First-principles data

Compound & Symmetry & Theory & net spin moment [Bohr magnetons per atom] \\
\hline
HgFeS$_{2}$ & I$\bar{4}$2d, No. 122 & r2SCAN meta-GGA & 0.00 \\